At the SOGGA11 level, a neutral Pd-on-Ir antisite in Ir2PdTi3 (P4/mmm) (24-atom supercell, referenced to the pure elements) shows a defect formation energy of 0.69 eV.

At the r2SCAN+SOC level, a neutral Ru-on-Al antisite (next to 5 Al, 5 Cu and 1 Ru) in Al5Cu4Ru (Cm) (30-atom supercell, referenced to the pure elements) (remark: doubtful: it includes the strain energy of another functional's geometry) shows a defect formation energy of 1.75 eV.

At the DFT-PBEsol level, a neutral Al-on-Zr antisite (14-fold site) in Ag2AlInPd2Zr2 (P-4m2) (32-atom supercell, referenced to the pure elements) shows a defect formation energy of 1.11 eV.

According to DFT-PBEsol, a neutral Y vacancy in CRu2YZn2 (P4/mmm) (24-atom supercell, referenced to the pure elements) has a defect formation energy of 4.48 eV.

At the DFT (LDA) level, a neutral Pb-on-Br antisite (site 2 of 2) in Br6MnNa2Pb (R3) (30-atom supercell, referenced to the pure elements) (remark: doubtful: it includes the strain energy of another functional's geometry) shows a defect formation energy of 4.27 eV.

At the rVV10 level, a neutral Se vacancy (site 4 of 6) in In2Ga2SSe3 (P1) (32-atom cell, from the pure elements) shows a defect formation energy of 2.09 eV.

According to SCAN+rVV10, a neutral Li interstitial in MgZn3Si2O8 (C2) (28-atom cell, from the pure elements) (remark: doubtful: it includes the strain energy of another functional's geometry) has a defect formation energy of 1.19 eV.

According to DFT-PBEsol, a neutral Ag interstitial in AgAlCr4S8 (F-43m) (28-atom supercell, referenced to the pure elements) (remark: not the ground state) has a defect formation energy of 2.26 eV.